Computed values

HSE06@PBE gives the (110) surface of ZnO (zinc oxide) (P42/mnm) (13.7 Å slab) a computed direct gap Eg,dir of 2.709 eV. In the lab, bulk ZnO (P63mc) shows a band gap of 3.4 eV (0 K). HSE06@PBE predicts that InGaZnO4 (indium gallium zinc oxide) (R3m) has a computed direct gap Eg,dir of 2.862 eV. In the lab, InGaZnO4 (R-3m) shows a band gap of 3.5 eV (single crystal). PBE predicts that ordered Cd0.5Mg0.5Te (P3m1) has a computed direct gap Eg,dir of 1.229 eV. PBEsol gives the (010) surface of InI (Cmcm) (6.2 Å film) a computed direct gap Eg,dir of 1.901 eV. PBE0@PBE predicts that Sb2Se2Te (R-3m) has a computed direct gap Eg,dir of 0.851 eV. HSE06@PBE predicts that a free-standing 2D crystal of ordered Sn0.5Ge0.5SSe (Pm) (1L nanosheet) has a computed direct gap Eg,dir of 1.031 eV. PW91 predicts that orthorhombic NaO4Cl has a computed direct gap Eg,dir of 6.078 eV. HSE06@PBE gives a free-standing 2D crystal of PbSiCTe (R3m) (1L nanosheet) a computed direct gap Eg,dir of 1.356 eV. LDA gives the Y4CdAs4S (11-20) surface (R3m) (4.5 Å slab) a computed direct gap Eg,dir of 0.845 eV. HSE06 predicts that a free-standing 2D crystal of ScAgP2S6 (P-31c) (2-layer-thick film) has a computed direct gap Eg,dir of 3.063 eV. LDA gives SnSb2Te4 (R-3m) (remark: doubtful: the gap is so narrow that the bands may be crossed or inverted) a computed direct gap Eg,dir of 0.075 eV. PBEsol predicts that the ordered Ge0.5Si0.5O2 (010) surface (Cmmm) (12.2 Å slab) has a computed direct gap Eg,dir of 2.382 eV.